{"compound": "AgGaZn4", "space_group": "C2/m, #12", "method": "r²SCAN", "density of states at the Fermi energy [per eV per atom]": 0.26}
{"compound": "MgMn2(PO4)2", "space_group": "C2/c", "method": "HSE", "calculated bandgap [eV]": 4.75}